Simulation summary

According to HSE06 hybrid DFT, hexagonal SrO (P6₃/mmc, hexagonal) has a theoretical band gap of 4.67 eV. When SrO (Fm-3m) is measured, the band gap is 5.8 eV.

At the r2SCAN meta-GGA level, monoclinic TlCu₂(CN)₃ (Cm, monoclinic) shows a theoretical band gap of 2.43 eV.

At the evGW0 level, tetragonal KMgP (P4/nmm, tetragonal) shows a theoretical band gap of 2.93 eV.

According to r2SCAN+rVV10, LiAgIn2Se4 (Pmn21) has a theoretical band gap of 1.05 eV.

According to HSE06 hybrid DFT, α-Na₃SbS₄ has a theoretical band gap of 3.10 eV.

At the HSEsol level, RbLaHf2O6 (Amm2) shows a theoretical band gap of 4.98 eV.

According to HSE06 hybrid DFT, orthorhombic MgTa₂S₄ (Pnnm, orthorhombic) has a theoretical band gap of 0.89 eV.

According to HSE06 hybrid DFT, rhombohedral Li₄BeAs₂ (R3m, rhombohedral) has a theoretical band gap of 1.62 eV.